Relaxed structures from a DFT study of interstitial Li at the C core of the basal 90° Shockley partial in SiC (P63mc)

They can include metastable forms and reference structures, such as a clean host or a free molecule. Learned potentials proposed many of the starting structures, and made any amorphous part.

The defect in the dipole's cell (C448LiSi448, charge +1), relaxed in r2SCAN:
897
Lattice="19.5304 -20.1947 -1.4829 17.7455 20.1947 1.5496 0 0 12.3107" pbc="T T T"
Si 5.33 -2.238 -0.067
C 19.095 -17.972 -0.021
Si 20.889 -17.346 -0.015
C 20.977 -15.452 0.004
C 15.685 -15.427 -0.008
Si 17.458 -14.805 0
Si 22.767 -14.825 0.014
C 17.498 -12.912 0.018
C 22.811 -12.92 0.032
Si 15.735 -12.283 0.016
Si 21.038 -12.288 0.028
C 10.428 -10.413 0.027
C 15.738 -10.403 0.031
C 21.052 -10.393 0.041
Si 13.966 -9.79 0.032
Si 19.274 -9.765 0.039
C 8.65 -7.945 0.017
C 13.949 -7.911 0.047
Si 10.424 -7.365 0.042
Si 15.708 -7.279 0.049
C 31.812 -5.32 0.03
Si 6.944 -4.819 -0.004
Si 28.181 -4.576 0.035
C 7.028 -2.927 -0.034
C 33.733 -2.814 0.001
C 28.17 -2.602 0
Si 31.965 -2.152 -0.018
Si 26.381 -12.308 0.052
C 26.397 -10.394 0.055
Si 24.617 -9.746 0.051
C 19.255 -7.869 0.052
C 24.617 -7.83 0.062
C 29.972 -7.827 0.052
Si 21.027 -7.234 0.059
Si 26.4 -7.177 0.065
C 10.431 -5.515 0.069
C 15.667 -5.398 0.062
C 20.976 -5.342 0.075
C 26.386 -5.256 0.077
Si 12.182 -4.891 0.051
Si 17.415 -4.743 0.069
Si 22.746 -4.694 0.086
C 12.193 -3.056 0.06
C 17.315 -2.85 0.083
C 22.63 -2.8 0.113
Si 15.538 -2.244 0.076
Si 20.808 -2.19 0.1
Si 26.229 -2.075 0.126
C 15.35 -0.354 0.079
C 20.589 -0.307 0.117
Si 18.791 0.319 0.095
Si 10.51 -2.4 0.197
Si 24.051 0.37 0.183
C 25.843 -0.22 0.293
C 11.025 -0.563 0.679
C 29.619 -0.196 1.303
C 12.59 -0.525 1.405
C 8.103 -0.415 1.376
C 2.903 -0.317 1.436
Si 4.714 0.299 1.408
Si 31.408 0.384 1.429
Si 18.237 -17.336 1.52
C 18.323 -15.444 1.537
Si 14.829 -14.78 1.533
Si 20.104 -14.814 1.546
Si 7.768 -7.341 1.549
C 7.784 -5.478 1.539
C 4.431 -2.868 1.479
C 30.998 -2.761 1.533
Si 7.886 -2.316 1.496
Si 2.701 -2.213 1.475
Si 34.665 -2.188 1.535
Si 29.209 -2.052 1.5
C 34.873 -0.294 1.498
Si 36.673 0.331 1.515
C 4.914 2.187 1.462
C 31.582 2.273 1.502
Si 6.743 2.784 1.477
Si 33.355 2.879 1.519
Si 28.163 3.021 1.525
C 6.804 4.686 1.514
C 28.175 4.87 1.541
Si 29.945 5.449 1.541
C 12.203 9.772 1.549
Si 10.427 10.438 1.544
C 15.799 12.306 1.533
C 21.104 12.291 1.543
Si 17.583 12.93 1.534
Si 22.876 12.899 1.548
Si 12.241 12.972 1.53
C 17.643 14.823 1.516
C 22.919 14.782 1.532
Si 14.097 15.483 1.509
Si 19.432 15.452 1.516
C 19.55 17.35 1.491
Si 17.804 17.994 1.486
C 23.646 -15.468 1.552
C 14.855 -12.897 1.552
C 20.149 -12.915 1.563
C 25.482 -12.939 1.587
Si 13.09 -12.276 1.553
Si 18.381 -12.288 1.56
Si 23.707 -12.292 1.576
C 13.088 -10.409 1.568
C 18.39 -10.399 1.575
C 23.724 -10.388 1.587
Si 11.313 -9.809 1.569
Si 16.617 -9.775 1.574
Si 21.942 -9.756 1.584
Si 27.289 -9.745 1.596
C 11.305 -7.945 1.583
C 16.595 -7.885 1.589
C 21.931 -7.852 1.597
C 27.296 -7.819 1.601
Si 13.064 -7.318 1.594
Si 18.36 -7.252 1.594
Si 23.71 -7.21 1.603
Si 29.08 -7.171 1.589
C 13.039 -5.444 1.615
C 18.307 -5.363 1.61
C 23.67 -5.311 1.62
C 29.093 -5.237 1.576
Si 9.541 -4.905 1.588
Si 14.786 -4.794 1.606
Si 20.066 -4.719 1.617
Si 30.924 -4.662 1.566
Si 25.45 -4.645 1.626
C 9.556 -3.049 1.631
C 14.717 -2.909 1.621
C 19.95 -2.825 1.637
Si 12.96 -2.375 1.573
Si 18.149 -2.21 1.628
C 17.943 -0.323 1.638
Si 16.145 0.304 1.619
C 15.941 2.193 1.614
C 21.25 2.229 1.629
C 26.428 2.391 1.633
Si 12.229 2.697 1.599
Si 17.707 2.836 1.613
Si 22.988 2.878 1.635
C 12.198 4.624 1.581
C 17.611 4.722 1.596
C 22.92 4.763 1.604
Si 8.608 5.301 1.562
Si 13.997 5.307 1.583
Si 19.378 5.365 1.597
Si 24.662 5.434 1.593
C 8.628 7.225 1.555
C 13.978 7.22 1.569
C 19.336 7.258 1.579
C 24.642 7.305 1.578
C 29.952 7.319 1.56
Si 12.196 7.86 1.563
Si 17.555 7.877 1.573
Si 22.868 7.899 1.579
Si 28.178 7.921 1.564
C 17.548 9.768 1.557
C 22.857 9.773 1.566
Si 15.774 10.403 1.55
Si 21.09 10.402 1.56
Si 26.397 10.383 1.571
C 25.356 -2.746 1.661
Si 23.495 -2.157 1.657
C 23.224 -0.279 1.708
Si 21.427 0.338 1.663
C 10.327 2.086 1.652
Si 9.799 0.238 1.789
Si 26.624 0.546 1.875
Si 28.831 0.548 2.806
Si 7.259 0.234 2.915
C 7.006 -2.963 3.029
Si 5.303 -2.256 3.021
Li 11.574 -0.838 3.036
C 5.486 -0.356 2.969
C 32.233 -0.265 2.982
Si 2.05 0.321 2.989
Si 34.03 0.347 3.031
C 7.601 2.121 3.041
C 2.225 2.212 3.006
C 29.005 2.395 3.042
Si 4.033 2.831 3.011
Si 30.763 2.942 3.048
C 16.891 17.361 3.029
C 19.094 -17.972 3.059
Si 20.888 -17.346 3.067
C 20.976 -15.452 3.083
C 15.685 -15.427 3.069
Si 17.458 -14.805 3.078
Si 22.766 -14.824 3.094
C 17.497 -12.912 3.096
C 22.811 -12.92 3.111
Si 15.735 -12.282 3.094
Si 21.038 -12.287 3.106
Si 26.381 -12.307 3.133
C 10.427 -10.413 3.104
C 15.737 -10.403 3.109
C 21.052 -10.393 3.119
C 26.396 -10.393 3.133
Si 13.965 -9.788 3.111
Si 19.274 -9.765 3.117
Si 24.617 -9.745 3.129
C 8.648 -7.942 3.093
C 13.948 -7.91 3.129
C 19.256 -7.868 3.131
C 24.617 -7.83 3.14
C 29.972 -7.827 3.129
Si 10.419 -7.35 3.117
Si 15.707 -7.276 3.132
Si 21.028 -7.234 3.137
Si 26.401 -7.177 3.142
C 10.405 -5.485 3.14
C 31.812 -5.319 3.108
Si 6.932 -4.842 3.065
Si 12.139 -4.823 3.142
Si 28.181 -4.576 3.113
C 33.734 -2.814 3.079
C 28.171 -2.602 3.078
Si 31.965 -2.152 3.06
C 15.234 -0.349 3.136
Si 13.442 0.312 3.134
C 13.214 2.16 3.138
C 34.199 2.237 3.057
Si 15.012 2.818 3.138
C 9.494 4.646 3.131
C 14.922 4.7 3.126
C 20.274 4.738 3.14
C 25.543 4.835 3.133
C 30.808 4.816 3.075
Si 5.915 5.342 3.055
Si 11.3 5.285 3.119
Si 16.703 5.349 3.128
Si 22.03 5.384 3.139
Si 27.298 5.468 3.091
C 11.303 7.21 3.102
C 16.664 7.246 3.113
C 21.994 7.27 3.12
C 27.293 7.329 3.101
Si 9.524 7.867 3.095
Si 14.877 7.863 3.105
Si 20.218 7.885 3.116
Si 25.518 7.916 3.114
C 9.535 9.787 3.084
C 14.878 9.764 3.09
C 20.207 9.769 3.1
C 25.511 9.779 3.111
Si 13.102 10.412 3.085
Si 18.437 10.403 3.093
Si 23.738 10.392 3.104
C 13.125 12.324 3.071
C 18.458 12.299 3.075
C 23.742 12.269 3.091
Si 14.918 12.941 3.068
Si 20.233 12.92 3.078
C 14.974 14.838 3.052
C 20.289 14.81 3.06
Si 22.067 15.429 3.062
Si 16.776 15.463 3.051
C 15.66 -5.393 3.15
C 20.976 -5.342 3.154
C 26.386 -5.256 3.154
Si 17.407 -4.738 3.151
Si 22.745 -4.694 3.164
C 12.056 -2.899 3.155
C 17.292 -2.841 3.165
C 22.629 -2.8 3.191
Si 10.214 -2.501 3.249
Si 15.501 -2.24 3.161
Si 20.806 -2.189 3.179
Si 26.23 -2.075 3.203
C 20.585 -0.305 3.196
Si 18.783 0.321 3.175
C 18.606 2.212 3.156
C 23.867 2.261 3.18
Si 9.46 2.734 3.168
Si 20.36 2.852 3.162
Si 25.569 2.973 3.169
Si 24.053 0.37 3.261
C 25.844 -0.22 3.37
C 9.719 -0.575 3.592
C 8.211 -0.561 4.278
C 29.619 -0.196 4.381
C 2.884 -0.318 4.537
Si 4.682 0.301 4.522
Si 31.408 0.384 4.506
C 17.992 19.889 4.539
Si 18.236 -17.335 4.598
C 23.644 -15.465 4.634
C 18.322 -15.443 4.615
Si 14.829 -14.78 4.611
Si 20.103 -14.813 4.624
C 14.854 -12.897 4.63
C 20.148 -12.914 4.641
Si 13.089 -12.275 4.63
Si 18.381 -12.287 4.638
C 13.085 -10.407 4.645
Si 11.312 -9.804 4.644
Si 7.762 -7.349 4.628
C 7.77 -5.491 4.62
Si 30.924 -4.661 4.643
C 4.425 -2.878 4.568
C 30.998 -2.761 4.611
Si 7.838 -2.396 4.585
Si 2.696 -2.215 4.562
Si 34.665 -2.188 4.614
Si 29.209 -2.052 4.578
C 34.872 -0.294 4.577
Si 36.672 0.331 4.597
C 4.901 2.19 4.556
C 31.582 2.273 4.58
Si 6.73 2.791 4.576
Si 33.355 2.879 4.597
Si 28.164 3.021 4.602
C 6.799 4.691 4.602
C 28.175 4.87 4.619
Si 29.945 5.45 4.619
C 8.627 7.228 4.638
C 13.985 7.231 4.648
C 29.951 7.32 4.638
Si 12.198 7.86 4.639
Si 17.555 7.877 4.649
Si 28.178 7.922 4.642
C 12.203 9.772 4.625
C 17.548 9.768 4.633
C 22.856 9.771 4.644
Si 10.428 10.438 4.622
Si 15.773 10.403 4.626
Si 21.087 10.399 4.637
Si 26.397 10.385 4.648
C 15.798 12.305 4.61
C 21.1 12.287 4.621
Si 17.582 12.929 4.611
Si 22.87 12.892 4.625
Si 12.241 12.972 4.607
C 17.642 14.822 4.594
C 22.908 14.772 4.609
Si 14.098 15.483 4.587
Si 19.431 15.451 4.595
C 19.549 17.349 4.572
Si 17.802 17.994 4.565
C 25.481 -12.938 4.667
Si 23.706 -12.291 4.655
C 18.39 -10.399 4.652
C 23.724 -10.387 4.664
Si 16.616 -9.773 4.652
Si 21.942 -9.755 4.661
Si 27.29 -9.744 4.674
C 11.301 -7.936 4.656
C 16.596 -7.884 4.667
C 21.932 -7.852 4.674
C 27.297 -7.818 4.678
Si 13.056 -7.301 4.662
Si 18.36 -7.25 4.671
Si 23.71 -7.21 4.681
Si 29.08 -7.17 4.667
C 13.02 -5.417 4.678
C 18.305 -5.361 4.686
C 23.671 -5.311 4.697
C 29.094 -5.237 4.654
Si 9.529 -4.931 4.702
Si 14.762 -4.766 4.684
Si 20.064 -4.717 4.694
Si 25.45 -4.645 4.703
C 14.656 -2.867 4.696
C 19.943 -2.823 4.713
C 25.357 -2.746 4.739
Si 12.876 -2.281 4.728
Si 18.138 -2.206 4.704
Si 23.496 -2.156 4.734
C 12.545 -0.377 4.726
C 17.913 -0.32 4.702
Si 16.095 0.305 4.698
Si 21.429 0.339 4.738
C 10.47 2.102 4.728
C 15.925 2.194 4.681
C 21.251 2.23 4.705
C 26.428 2.391 4.711
Si 12.279 2.764 4.695
Si 17.698 2.834 4.687
Si 22.988 2.879 4.712
C 12.224 4.661 4.662
C 17.608 4.721 4.671
C 22.92 4.763 4.682
Si 8.605 5.305 4.655
Si 14.011 5.325 4.663
Si 19.376 5.364 4.673
Si 24.662 5.434 4.671
C 19.336 7.257 4.656
C 24.641 7.305 4.656
Si 22.867 7.897 4.656
C 9.518 -3.098 4.79
C 23.226 -0.278 4.784
Si 10.61 0.224 4.997
Si 26.625 0.546 4.952
Si 7.451 0.215 5.914
Si 28.831 0.548 5.883
C 5.592 -0.356 6.01
C 19.091 -17.971 6.138
Si 20.885 -17.343 6.145
C 15.684 -15.427 6.147
C 6.994 -2.981 6.132
Si 5.314 -2.252 6.101
Si 31.965 -2.152 6.137
C 32.232 -0.265 6.06
Si 2.045 0.322 6.079
Si 34.029 0.347 6.11
C 7.662 2.113 6.091
C 2.222 2.214 6.09
C 34.198 2.237 6.135
C 29.005 2.395 6.12
Si 4.031 2.834 6.096
Si 30.763 2.942 6.125
Si 5.914 5.344 6.138
C 13.125 12.325 6.148
Si 14.918 12.941 6.146
C 14.975 14.838 6.129
C 20.286 14.807 6.14
Si 22.064 15.421 6.144
Si 16.776 15.463 6.13
C 16.892 17.361 6.109
C 20.974 -15.45 6.162
Si 17.457 -14.804 6.156
Si 22.764 -14.821 6.172
C 17.496 -12.911 6.173
C 22.809 -12.918 6.189
Si 15.734 -12.281 6.172
Si 21.037 -12.286 6.184
Si 26.384 -12.308 6.209
C 10.428 -10.411 6.181
C 15.735 -10.401 6.186
C 21.052 -10.392 6.196
C 26.398 -10.394 6.211
Si 13.963 -9.784 6.185
Si 19.274 -9.764 6.194
Si 24.618 -9.746 6.207
C 8.648 -7.945 6.172
C 13.944 -7.902 6.197
C 19.256 -7.868 6.207
C 24.618 -7.83 6.217
C 29.973 -7.825 6.207
Si 10.421 -7.358 6.201
Si 15.703 -7.268 6.204
Si 21.028 -7.234 6.214
Si 26.401 -7.176 6.22
C 10.415 -5.505 6.229
C 15.653 -5.382 6.219
C 20.977 -5.342 6.229
C 26.386 -5.256 6.232
C 31.812 -5.319 6.185
Si 6.927 -4.854 6.154
Si 12.143 -4.824 6.228
Si 17.403 -4.735 6.225
Si 22.746 -4.694 6.24
Si 28.182 -4.576 6.19
C 17.286 -2.84 6.238
C 33.733 -2.814 6.157
C 28.171 -2.602 6.155
Si 15.493 -2.227 6.239
C 15.249 -0.341 6.24
Si 18.78 0.322 6.241
C 13.234 2.164 6.23
C 18.604 2.213 6.228
Si 9.521 2.708 6.24
Si 15.015 2.815 6.223
Si 20.358 2.852 6.237
Si 25.569 2.973 6.247
C 9.516 4.633 6.204
C 14.93 4.704 6.205
C 20.273 4.738 6.216
C 25.543 4.835 6.211
C 30.808 4.816 6.153
Si 11.312 5.296 6.2
Si 16.707 5.351 6.207
Si 22.029 5.384 6.216
Si 27.298 5.468 6.169
C 11.306 7.216 6.181
C 16.668 7.248 6.191
C 21.994 7.27 6.198
C 27.293 7.33 6.179
Si 9.526 7.869 6.175
Si 14.881 7.869 6.184
Si 20.218 7.884 6.193
Si 25.518 7.916 6.191
C 9.535 9.789 6.162
C 14.88 9.768 6.168
C 20.206 9.768 6.178
C 25.51 9.779 6.188
Si 13.103 10.413 6.162
Si 18.436 10.402 6.17
Si 23.735 10.388 6.182
C 18.456 12.298 6.153
C 23.737 12.262 6.168
Si 20.231 12.918 6.156
C 12.083 -2.931 6.258
C 22.63 -2.8 6.266
Si 10.318 -2.402 6.337
Si 20.806 -2.188 6.252
Si 26.23 -2.075 6.281
C 20.583 -0.304 6.265
Si 13.419 0.277 6.266
Si 24.053 0.371 6.337
C 23.866 2.262 6.257
C 25.845 -0.22 6.448
C 9.888 -0.567 6.656
C 8.308 -0.548 7.334
C 29.618 -0.196 7.458
C 4.435 -2.872 7.65
Si 7.893 -2.384 7.648
Si 2.707 -2.213 7.64
C 2.924 -0.317 7.605
Si 4.751 0.297 7.577
Si 31.407 0.384 7.584
C 4.926 2.188 7.624
Si 6.765 2.775 7.637
Si 17.802 17.993 7.647
C 17.989 19.89 7.625
Si 18.234 -17.334 7.676
C 23.646 -15.466 7.706
C 18.322 -15.443 7.693
Si 14.829 -14.78 7.688
Si 20.102 -14.812 7.701
C 14.854 -12.897 7.707
C 20.148 -12.914 7.718
C 25.482 -12.94 7.741
Si 13.089 -12.276 7.706
Si 18.38 -12.287 7.715
Si 23.707 -12.291 7.731
C 13.087 -10.408 7.72
C 18.389 -10.398 7.729
C 23.724 -10.387 7.742
Si 11.313 -9.807 7.724
Si 16.616 -9.773 7.727
Si 21.942 -9.755 7.739
C 11.304 -7.942 7.738
C 16.595 -7.883 7.739
Si 7.768 -7.344 7.708
Si 13.06 -7.306 7.74
Si 18.36 -7.25 7.746
Si 29.08 -7.17 7.745
C 7.785 -5.484 7.702
C 29.093 -5.237 7.732
Si 30.924 -4.661 7.721
C 30.997 -2.761 7.689
Si 34.664 -2.188 7.692
Si 29.208 -2.052 7.655
C 34.87 -0.294 7.656
Si 36.669 0.332 7.677
C 31.581 2.273 7.657
Si 33.354 2.879 7.674
Si 28.163 3.021 7.68
C 6.811 4.681 7.673
C 12.235 4.67 7.743
C 17.614 4.725 7.749
C 28.175 4.87 7.696
Si 8.618 5.292 7.728
Si 14.02 5.331 7.742
Si 24.662 5.434 7.749
Si 29.945 5.449 7.696
C 8.631 7.222 7.714
C 13.989 7.236 7.725
C 19.338 7.258 7.735
C 24.641 7.305 7.734
C 29.951 7.319 7.715
Si 12.201 7.863 7.718
Si 17.557 7.879 7.728
Si 22.867 7.897 7.735
Si 28.178 7.923 7.719
C 12.205 9.775 7.704
C 17.549 9.769 7.712
C 22.855 9.77 7.723
Si 10.428 10.44 7.699
Si 15.774 10.405 7.705
Si 21.087 10.397 7.715
Si 26.396 10.384 7.727
C 15.798 12.306 7.688
C 21.098 12.284 7.699
Si 17.582 12.929 7.689
Si 22.868 12.888 7.704
Si 12.241 12.973 7.685
C 17.642 14.822 7.673
C 22.905 14.764 7.691
Si 14.098 15.483 7.665
Si 19.431 15.45 7.676
C 19.548 17.347 7.656
Si 27.29 -9.744 7.752
C 21.932 -7.852 7.751
C 27.297 -7.818 7.756
Si 23.71 -7.21 7.758
C 13.029 -5.43 7.756
C 18.307 -5.361 7.759
C 23.671 -5.311 7.774
Si 9.548 -4.91 7.777
Si 14.766 -4.763 7.761
Si 20.066 -4.718 7.769
Si 25.45 -4.645 7.78
C 14.669 -2.868 7.777
C 19.949 -2.824 7.786
C 25.357 -2.746 7.816
Si 12.889 -2.267 7.8
Si 18.148 -2.207 7.774
Si 23.496 -2.157 7.81
C 12.603 -0.382 7.84
C 17.942 -0.321 7.775
Si 16.139 0.306 7.766
Si 21.427 0.338 7.811
C 10.512 2.089 7.814
C 15.942 2.197 7.76
C 21.248 2.23 7.781
C 26.428 2.391 7.789
Si 12.307 2.771 7.777
Si 17.706 2.837 7.765
Si 22.987 2.879 7.789
C 22.919 4.763 7.759
Si 19.379 5.366 7.751
C 9.569 -3.074 7.856
C 23.224 -0.278 7.86
Si 26.624 0.546 8.031
Si 10.735 0.198 8.08
Si 7.516 0.217 8.999
Si 28.83 0.548 8.962
C 5.637 -0.354 9.087
C 32.231 -0.265 9.138
Si 2.062 0.323 9.145
C 19.094 -17.971 9.213
Si 20.888 -17.344 9.218
C 20.976 -15.45 9.237
C 15.684 -15.427 9.225
Si 17.457 -14.805 9.233
Si 22.766 -14.823 9.246
Si 15.735 -12.283 9.249
Si 6.945 -4.836 9.232
C 7.035 -2.957 9.209
C 33.732 -2.814 9.235
C 28.17 -2.602 9.233
Si 5.343 -2.246 9.175
Si 31.964 -2.152 9.215
Si 34.027 0.347 9.187
C 7.686 2.112 9.166
C 2.229 2.215 9.161
C 34.197 2.237 9.213
C 29.004 2.395 9.198
Si 4.039 2.833 9.162
Si 30.763 2.942 9.203
C 30.808 4.816 9.23
Si 5.917 5.341 9.207
Si 27.298 5.468 9.246
Si 9.527 7.871 9.249
C 9.536 9.79 9.239
C 14.88 9.769 9.247
Si 13.103 10.415 9.241
Si 18.436 10.403 9.249
C 13.125 12.326 9.226
C 18.457 12.298 9.232
C 23.741 12.266 9.247
Si 14.918 12.942 9.225
Si 20.233 12.919 9.235
C 14.974 14.838 9.208
C 20.289 14.808 9.219
Si 22.069 15.425 9.223
Si 16.775 15.463 9.208
C 16.89 17.36 9.188
C 17.498 -12.912 9.251
C 22.81 -12.919 9.265
Si 21.038 -12.287 9.261
Si 26.382 -12.307 9.284
C 10.428 -10.414 9.259
C 15.739 -10.404 9.263
C 21.052 -10.392 9.274
C 26.397 -10.393 9.288
Si 13.967 -9.791 9.26
Si 19.274 -9.765 9.271
Si 24.618 -9.745 9.284
C 8.651 -7.941 9.252
C 13.952 -7.915 9.27
C 19.256 -7.868 9.284
C 24.617 -7.83 9.295
C 29.973 -7.826 9.285
Si 10.424 -7.353 9.28
Si 15.707 -7.273 9.279
Si 21.028 -7.234 9.291
Si 26.401 -7.177 9.298
C 10.421 -5.497 9.31
C 15.664 -5.389 9.291
C 20.977 -5.342 9.306
C 26.386 -5.256 9.31
C 31.812 -5.319 9.263
Si 12.156 -4.834 9.302
Si 17.412 -4.738 9.3
Si 22.746 -4.694 9.317
Si 28.181 -4.576 9.268
C 12.113 -2.947 9.331
C 17.309 -2.845 9.311
C 22.631 -2.8 9.343
Si 15.526 -2.23 9.306
Si 20.809 -2.19 9.329
C 15.325 -0.343 9.305
C 20.591 -0.306 9.344
Si 13.525 0.275 9.309
Si 18.793 0.32 9.319
C 13.262 2.166 9.311
C 18.607 2.212 9.309
C 23.865 2.261 9.335
Si 9.553 2.689 9.317
Si 15.032 2.82 9.302
Si 20.36 2.852 9.316
Si 25.568 2.972 9.325
C 9.526 4.625 9.282
C 14.938 4.709 9.284
C 20.274 4.738 9.295
C 25.543 4.835 9.289
Si 11.318 5.298 9.277
Si 16.712 5.354 9.285
Si 22.03 5.384 9.295
C 11.307 7.219 9.259
C 16.67 7.25 9.269
C 21.994 7.27 9.277
C 27.293 7.329 9.256
Si 14.884 7.872 9.262
Si 20.218 7.885 9.272
Si 25.518 7.916 9.27
C 20.206 9.769 9.257
C 25.511 9.779 9.267
Si 23.737 10.39 9.26
Si 10.357 -2.396 9.423
Si 26.229 -2.075 9.359
Si 24.05 0.37 9.415
C 25.843 -0.22 9.525
C 9.976 -0.558 9.809
C 8.374 -0.525 10.453
C 29.618 -0.196 10.537
Si 4.753 0.3 10.64
C 4.44 -2.868 10.716
Si 7.93 -2.358 10.737
Si 2.71 -2.211 10.71
Si 29.208 -2.052 10.733
C 2.926 -0.315 10.674
C 34.872 -0.294 10.731
Si 36.672 0.332 10.749
Si 31.406 0.384 10.662
C 4.925 2.191 10.691
C 31.581 2.273 10.735
Si 6.758 2.782 10.699
C 6.809 4.686 10.742
Si 14.097 15.483 10.743
C 19.55 17.349 10.73
Si 17.804 17.994 10.722
C 17.998 19.891 10.696
Si 18.236 -17.335 10.752
C 23.647 -15.468 10.783
C 18.323 -15.444 10.77
Si 14.829 -14.78 10.766
Si 20.104 -14.813 10.778
C 14.855 -12.898 10.785
C 20.149 -12.915 10.796
C 25.483 -12.94 10.818
Si 13.09 -12.276 10.785
Si 18.381 -12.288 10.793
Si 23.707 -12.292 10.809
C 13.089 -10.409 10.799
C 18.39 -10.399 10.807
C 23.724 -10.388 10.819
Si 11.314 -9.811 10.8
Si 16.617 -9.775 10.805
Si 21.942 -9.756 10.816
Si 27.289 -9.745 10.829
C 11.308 -7.948 10.813
C 16.596 -7.886 10.817
C 21.931 -7.852 10.829
C 27.296 -7.818 10.834
Si 7.773 -7.333 10.787
Si 13.069 -7.325 10.81
Si 18.36 -7.252 10.824
Si 23.709 -7.21 10.836
Si 29.08 -7.171 10.823
C 7.797 -5.465 10.783
C 13.05 -5.462 10.819
C 18.309 -5.364 10.838
C 29.093 -5.237 10.809
Si 14.783 -4.781 10.834
Si 20.068 -4.72 10.848
Si 30.924 -4.661 10.799
C 14.714 -2.888 10.845
C 30.997 -2.761 10.766
Si 12.951 -2.302 10.848
Si 34.664 -2.187 10.768
C 12.769 -0.408 10.834
Si 16.166 0.302 10.843
C 15.944 2.194 10.847
Si 17.707 2.837 10.847
Si 33.354 2.879 10.752
Si 28.163 3.021 10.758
C 12.241 4.673 10.82
C 17.613 4.724 10.829
C 22.919 4.763 10.838
C 28.175 4.87 10.774
Si 8.613 5.302 10.792
Si 14.022 5.332 10.817
Si 19.379 5.366 10.831
Si 24.662 5.434 10.826
Si 29.945 5.45 10.774
C 8.629 7.227 10.786
C 13.99 7.236 10.802
C 19.337 7.258 10.813
C 24.641 7.305 10.812
C 29.952 7.32 10.793
Si 12.201 7.863 10.796
Si 17.556 7.878 10.807
Si 22.868 7.898 10.813
Si 28.178 7.922 10.797
C 12.204 9.775 10.782
C 17.549 9.769 10.791
C 22.857 9.772 10.801
Si 10.428 10.439 10.777
Si 15.774 10.404 10.784
Si 21.089 10.4 10.793
Si 26.397 10.386 10.806
C 15.799 12.306 10.767
C 21.103 12.288 10.777
Si 17.583 12.93 10.768
Si 22.875 12.895 10.782
Si 12.241 12.973 10.763
C 17.643 14.823 10.751
C 22.918 14.775 10.768
Si 19.432 15.452 10.752
C 23.67 -5.311 10.852
Si 9.566 -4.892 10.861
Si 25.45 -4.645 10.858
C 19.955 -2.826 10.866
C 25.356 -2.746 10.894
Si 18.157 -2.21 10.854
Si 23.495 -2.157 10.889
C 17.96 -0.324 10.858
C 23.224 -0.279 10.94
Si 21.428 0.337 10.893
C 10.544 2.08 10.912
C 21.249 2.229 10.861
C 26.427 2.391 10.866
Si 12.323 2.777 10.851
Si 22.988 2.878 10.867
C 9.613 -3.042 10.96
Si 11.01 0.195 11.147
Si 26.623 0.546 11.108
Si 28.83 0.548 12.039
Si 7.48 0.245 12.093
C 5.61 -0.347 12.158
C 32.233 -0.265 12.215
Si 2.055 0.323 12.214
C 7.657 2.137 12.232
C 2.228 2.214 12.236
Si 4.038 2.831 12.235
Si 13.568 0.248 12.346
Si 34.029 0.347 12.264
C 34.199 2.237 12.29
C 29.004 2.395 12.276
Si 30.763 2.942 12.281
C 9.509 4.647 12.341
C 30.808 4.816 12.308
Si 5.918 5.341 12.282
Si 11.307 5.293 12.348
Si 27.298 5.468 12.324
C 11.305 7.215 12.336
C 16.666 7.247 12.347
C 27.293 7.329 12.334
Si 9.525 7.868 12.326
Si 14.879 7.866 12.342
Si 20.219 7.885 12.35
Si 25.518 7.916 12.347
C 9.535 9.789 12.316
C 14.879 9.765 12.326
C 20.207 9.77 12.334
C 25.511 9.779 12.344
Si 13.102 10.413 12.319
Si 18.437 10.403 12.327
Si 23.74 10.394 12.338
C 13.125 12.325 12.304
C 18.459 12.299 12.31
C 23.746 12.273 12.325
Si 14.918 12.942 12.302
Si 20.235 12.921 12.311
C 14.974 14.838 12.285
C 20.292 14.811 12.295
Si 22.072 15.43 12.297
Si 16.775 15.463 12.285
C 16.89 17.361 12.263
C 13.246 2.132 12.394
C 18.608 2.211 12.39
C 23.866 2.261 12.413
Si 9.504 2.732 12.359
Si 15.021 2.812 12.385
Si 20.361 2.851 12.395
Si 25.568 2.972 12.403
C 14.928 4.699 12.363
C 20.274 4.737 12.374
C 25.543 4.835 12.366
Si 16.706 5.35 12.364
Si 22.03 5.384 12.373
C 21.994 7.271 12.354
C 17.995 19.89 13.769
